We ran DFT (r2SCAN) on BaSrY2O5 (Cm) and found that its mean distance from Ba to its 7 nearest neighbours is 2.734 Å and its mean distance from Sr to its 7 nearest neighbours is 2.659 Å.